Calculated properties

formula & symmetry & case & functional & remark & result \\
\hline
amorphous In-Ga-Zn oxide (In:Ga:Zn = 1:2:1) & - & H atom (neighbours In at 1.79 Å (which has 5 O), Ga at 2.02 Å (5 O), Zn at 2.04 Å (4 O); nearest O at 2.37 and 2.41 Å) at an O vacancy with one H 3.8 Å away (charge 0; as H on metal; the missing O was bonded to 1 In and 2 Ga; the metals nearest to the vacant site are In at 1.5 Å, Ga at 1.8 Å, Zn at 2.3 Å, Ga at 2.8 Å and Zn at 3.7 Å) & DFT (r2SCAN) & a learned potential made the glass; this form is never the stable one in HSE06 & net s spin on the atom (in its PAW sphere) 0.006 electrons \\
amorphous oxide of In and Zn in the atomic ratio 2:1 & - & Zn atom (bonded to 3 O and 1 H; to 4 O without the defect; 1.75 Å from the defect) at two interstitial H from a split H2 (charge 0; as one H on metal and a hydroxyl; the metals nearest to either H are Zn at 1.6 Å, Zn at 1.7 Å, In at 2.6 Å, Zn at 2.6 Å and In at 2.6 Å) & DFT (r2SCAN) & such values missed their lab check; a learned potential made the glass; the sign means little, as η is near 1 & quadrupole coupling C_Q of ⁶⁷Zn -15.3 MHz; field-gradient asymmetry η 0.92 \\
substitutional Ti at the Si site near the interface between SiO2 and the polar faces of 4H-SiC & - & in 4H-SiC, 1.3 Å from C-face SiO2/4H-SiC(000-1) interface 2, site coordinated by 4 C & TASK & one site in one model; a metastable level in HSE06; includes a wider rearrangement of the stack; its depth differs with its charge & transition level above valence band of 4H-SiC (-1/-2) 1.74 eV \\
gas-phase ion-pair formation e⁻ + Sb(tBu)Cl2 → SbCl2⁻ + tBu⁺ + e⁻ & - & - & CCSD(T)//ωB97X-D3(BJ) & not checked against measurements; a ground state's spin is unsure & thermochemical threshold energy at 0 K 7.23 eV \\
Si & P63/mmc, no. 194 & hexagonal-diamond structure, in shear on (10-10) along [-12-10], other stresses relaxed & DFT (r2SCAN) & not checked against measurements & engineering shear strain at the peak stress 24.5 % \\
C1 N4 Si2 & Aea2, no. 41 & Sn_{Si}, Δμi = 0 for all elements, relative to the elemental phases & hybrid DFT (HSE06) & not checked against measurements & formation energy with Fermi level in mid gap 4.15 eV; most stable charge with Fermi level in mid gap 0.00 e; formation energy with Fermi level at valence band top (charge 0) 4.15 eV; formation energy with Fermi level at valence band top (charge -2) 11.60 eV \\
bare In0.5Ga0.5As(110) & - & etch step *Ga + *AsH2 + HCl(g) → *Ga-Cl + AsH3(g) (HCl turning AsH2 into AsH3, with its Cl going to Ga; once the site has reacted with 2 HCl), 1.46 nm² cell & HSE06-D3(BJ)//r2SCAN+rVV10 & its k-points omit Γ, so the gap may be too wide; the alloy is an ordered stand-in & calculated gap of the thin slab with its surface states (before the step) 1.99 eV; highest occupied level of the slab (before the step, relative to vacuum) -5.89 eV; lowest unoccupied level of the slab (before the step, relative to vacuum) -3.89 eV; calculated gap of the thin slab with its surface states (at the transition state) 1.87 eV; calculated gap of the thin slab with its surface states (after the step, with any gaseous product gone) 2.02 eV; highest occupied level of the slab (after the step, with any gaseous product gone, relative to vacuum) -6.17 eV \\
amorphous oxide of Ga and Zn in the atomic ratio 1:2 & - & O atom (bonded to 1 Ga and 3 Zn; 3.58 Å from the defect) at an O vacancy (charge +2; the missing O was bonded to 1 Ga and 3 Zn; nearest metals Ga at 2.1 Å, Zn at 2.4 Å, Zn at 2.4 Å, Zn at 2.6 Å and Zn at 3.3 Å) & DFT (r2SCAN) & such values missed their lab check; a learned potential made the glass; includes a lasting rearrangement of the glass & quadrupole coupling C_Q of ¹⁷O 2.85 MHz; field-gradient asymmetry η 0.68 \\
4-layer stack of WSi2N4 in AbBcBbA CaAbAaC AbBcBbA BcCaCcB stacking & - & atomic planes listed from the bottom, A/B/C for anions and a/b/c for cations & DFT (LDA) & not checked against measurements & lattice constant (fixed at the lone layer's) 2.885 Å; electrostatic potential step (vacuum above minus below) 140.6 mV; out-of-plane 2D polarization (positive upward) 1.245 pC/m \\
hexagonal La2O3 & P-3m1, no. 164 & Al_{La}-Al_{La} complex, spin-1/2 center with charge +1 and roughly C1 symmetry & DD-PBE0 on HSE06 geometries & - & net spin on all the Al atoms 0.00 electrons; net spin on all the La atoms -0.01 electrons; net spin on all the O atoms 1.01 electrons \\
bimolecular gas-phase exchange NiCl2 + In(CH3)3 → Ni(CH3)Cl + In(CH3)2Cl & - & - & PBE0-D3(BJ)//ωB97X-D3(BJ) & not checked against measurements & reaction enthalpy at 298 K -6.6 kJ/mol \\
B4 ZnO & - & Cr_{Zn}, charge +1, spin 3/2, about Cs symmetry, nucleus: Zn with 4 O at 1.95 to 2.03 Å, 3.29 Å from the atom with the most spin, mean of 2 alike & hybrid DFT (HSE06) & the isotropic part lacks core polarization & isotropic ⁶⁷Zn hyperfine coupling a 2.48 MHz; axial ⁶⁷Zn hyperfine coupling b (A∥ = a + 2b) 0.20 MHz \\
bond scission in adsorbed SiI3CH2CHCH2 yielding SiI2CH2CHCH2* + I* on the Ni/Si termination of NiSi(010) (Miller indices for b < a < c) & - & - & r2SCAN+rVV10//rev-vdW-DF2 & the same calculation in rev-vdW-DF2 missed its lab check & activation barrier from the adsorbed reactant 0.23 eV; energy of the transition state relative to the gas-phase reactant -2.50 eV \\
initially bare amorphous InGaZnO4, after replacing 7.7 O per nm² by S & - & 1.16 nm² cell & r2SCAN+rVV10 & a rebuilt layer, which a real surface needn't reach; one patch of a glass that a learned potential made; the slab may be too thin & mean Bader charge (added S bonded to 1 Ga and 2 Zn) -0.89 e; mean S-Zn bond length (added S bonded to 1 Ga and 2 Zn) 2.316 Å; mean S-Ga bond length (added S bonded to 1 Ga and 2 Zn) 2.265 Å \\
BN & F-43m & vacancy of N next to interstitial H, charge +1, spin 1/2, about C3v symmetry, nucleus: N with 4 B at 1.49 to 1.58 Å, 2.98 Å from the atom with the most spin, mean of 3 alike & hybrid DFT (HSE06) & - & net p spin on the atom (in its PAW sphere) 0.008 electrons \\
bare (010) facet of the β polymorph of Ga2O3 & - & ordered monolayer of C6H6O (R-OH → RO* + H*, R = phenyl, H* on a surface anion), grafting density 4.37 molecules/nm², 3 per simulation cell & rev-vdW-DF2 & - & mean number of bonds to the surface 1.33 per molecule; mean bond length from the molecule's O to the surface's Ga 1.94 Å \\
corundum (Al2O3) & - & Zn_{Al}-Hf_{Al} complex, charge +1, spin 1/2, about C1 symmetry, nucleus: O with 2 Al at 1.86 to 1.88 Å, 1 Hf at 2.09 Å and 1 Zn at 2.12 Å, 3.99 Å from the atom with the most spin & DD-PBE0 on HSE06 geometries & HSE06, which gave the structure, may spread the hole too far & isotropic ¹⁷O hyperfine coupling a -18.5 MHz; axial ¹⁷O hyperfine coupling b (A∥ = a + 2b) -14.9 MHz; quadrupole coupling eQVzz/h of ¹⁷O 2.82 MHz; net spin on the atom (in its Voronoi cell) 0.086 electrons \\
individual Au adatom at the Pd(111) B-step with triangular microfacets & - & - & transition-state theory on r2SCAN+rVV10 with PBEsol's prefactor & this method missed its lab check on barriers; the slab's magnetism may be an artefact & rate per path of descending the step by a hop (25 °C) 3600 s⁻¹; rate per path of descending the step by a hop (100 °C) 200000 s⁻¹; rate per path of descending the step by a hop (250 °C) 1.8e+07 s⁻¹; rate per path of descending the step by a hop (400 °C) 2.3e+08 s⁻¹ \\
diamond-cubic Ge & Fd-3m, no. 227 & F_{i}-In_{Ge} complex, at the measured lattice, charge 0, atom: F with 1 Ge at 1.85 Å and 1 In at 2.14 Å, part of the defect & r2SCAN ΔSCF & such values missed their lab check, which had only other elements; one k-point can split like atoms by about 0.3 eV & core-level F 1s binding-energy shift (relative to interstitial F at charge -1) 2.95 eV; initial-state part of the F 1s shift (relative to interstitial F at charge -1) 2.47 eV; final-state (screening) part of the F 1s shift (relative to interstitial F at charge -1) 0.48 eV \\
reaction Rh(CH2CHCHCH2)(Cp)* → Rh(CH2CHCHCH)(Cp)* + H* on Rh(111) precovered with 5.7 NH per nm² & - & cell cross-section 1.57 nm^2 & optB88-vdW//rev-vdW-DF2 & the same calculation in rev-vdW-DF2 missed its lab check on clean surfaces' barriers; it binds differently on the clean surface & energy of the transition state less that on the clean surface, both relative to the gas 1.95 eV \\
amorphous oxide of In and Zn in the atomic ratio 1:5 & - & Zn atom (bonded to 3 O; to 4 O without the defect; 3.40 Å from the defect) at an O vacancy with one H 2.2 Å away (charge -1; as H on metal; the missing O was bonded to 4 Zn; the metals nearest to the vacant site are Zn at 1.6 Å, Zn at 1.6 Å, Zn at 1.9 Å, Zn at 2.3 Å and Zn at 3.4 Å) & LAK on r2SCAN geometries & such values missed their lab check; a learned potential made the glass; it may ionize in a larger cell; metals trap two of the electrons, and in HSE06 such forms are almost never as stable as charge +1 & quadrupole coupling C_Q of ⁶⁷Zn 55.9 MHz \\
Mg1 O2 Zn1 & Pmc21, no. 26 & Sn_{Zn}, ordered alloy & r2SCAN with HSE06 band edges & a further charge may be stable & highest stable charge 2 e; lowest stable charge 0.00 e \\
alpha-quartz SiO2 & P3221, no. 154 & Na_{i}-Mg_{Si} complex, charge -1, atom: Mg with 4 O at 1.84 to 1.94 Å and 1 Na at 2.63 Å, part of the defect & DFT (r2SCAN) & - & Bader charge of Mg (ground state) 1.67 e \\
P & Cmce, no. 64 & A17 type, a < c < b, (010)[101] shear with the other stress components relaxed & r2SCAN+rVV10 & - & strain normal to the plane (at 1.4% shear strain) 0.0 %; strain normal to the plane (at 3.5% shear strain) 0.0 %; strain normal to the plane (at 7% shear strain) 0.2 %; strain normal to the plane (at 10.5% shear strain) 0.6 %; strain normal to the plane (at 12.2% shear strain) 0.8 %; strain normal to the plane (at 14% shear strain) 1.1 % \\
reactant complex (RC) for the ligand-exchange reaction IrH2F4 + SiH4 → IrH3F3 + SiH3F in the gas phase & - & spin multiplicity 2 & r2SCAN-D4//ωB97X-D3(BJ) & not checked against measurements; a species has a lower, rearranged form; strong spin-orbit coupling is left out & enthalpy at 298 K relative to the separated reactants 49.5 kJ/mol \\
rock salt PbSe & Fm-3m, no. 225 & Cr_{i} & DD-RSH-CAM & a lower state may be missing; a further charge may be stable; this method missed its lab check & lowest stable charge 0.00 e \\
amorphous In-Ga-Zn oxide (In:Ga:Zn = 2:3:1) & - & 9 non-hydroxyl O atoms (those within 4 Å of the defect) at interstitial H (charge +1; as a hydroxyl; nearest metals Ga at 2.5 Å, In at 2.6 Å, Zn at 2.7 Å, In at 2.8 Å and Ga at 2.8 Å) & DFT (r2SCAN) & not checked against measurements; a learned potential made the glass; without the cell's charged background, about 0.2 eV higher per unit of positive charge & mean initial-state O 1s binding-energy shift (relative to the same atoms without the defect) 0.13 eV \\
β-Si3N4(0001) with 6.0 F and 6.0 NH per nm² & - & top Si atom (originally bonded to 3 N and 1 F) carrying 1 SCH3 (the surface has 1 F fewer), 1.50 nm² cell & r2SCAN+rVV10 & - & Bader charge of the Si atom 3.12 e; total Bader charge of the ligands -0.70 e; outward displacement of the Si atom 0.05 Å; length of the Si atom's shortest bond to the surface 1.70 Å; number of the Si atom's remaining bonds to the surface 3 \\
GaSb (F-43m) with In replacing 3.12% of the Ga atoms (5.5×10²⁰ cm⁻³) & - & ordered neutral dopants, r2SCAN+rVV10 lattice parameters of the pristine host, spin-orbit coupling neglected & LAK on r2SCAN geometries & not checked against measurements & number of free carriers per dopant in the host's bands 0.00 \\
gaseous BiF5 in the saturated vapor over solid BiF5 & - & chain structure, space group I4/m, 1 formula unit per primitive cell & r2SCAN+rVV10//rev-vdW-DF2 & the same calculation in rev-vdW-DF2 missed its lab check on differences between like compounds; melting and decomposition are ignored; the crystal's bond lengths may be wrong, to judge by measurements & mole fraction (at the temperature where the vapor pressure is 1 Torr) 0.15 \\
sphalerite ZnSe & - & Cu_{Zn}, charge -1, atom: Zn with 4 Se at 2.42 to 2.47 Å, 4.0 Å from the defect & DFT (r2SCAN) & - & Bader charge of Zn (ground state) 0.79 e; change in the Bader charge of Zn (from the perfect crystal) -0.01 e \\
N1 Zr1 & Fm-3m, no. 225 & constant hydrostatic P = −2 GPa, tension ∥ [111], other σij relaxed, σ and ε referenced to the state under P alone & DFT (r2SCAN) & past the first instability in r2SCAN & transverse strain (perpendicular to the load and to [1-10], at 35% tensile strain) -3.9 %; transverse strain (perpendicular to the load and to [1-10], at 37.5% tensile strain) -3.8 %; transverse strain (perpendicular to the load and to [1-10], at 40% tensile strain) -3.7 %; transverse strain (perpendicular to the load and to [1-10], at 42.5% tensile strain) -3.8 %; transverse strain (perpendicular to the load and to [1-10], at 45% tensile strain) -3.8 %; transverse strain (perpendicular to the load and to [1-10], at 47.5% tensile strain) -4.0 % \\